Computed values

1. V2Ru in I4/mmm, substitutional palladium impurity at the ruthenium site (Pd_Ru), substitution level 1/9: DFT-HSE06 (remark: doubtful: it includes the strain energy of another functional's geometry) substitution energy 1.7 eV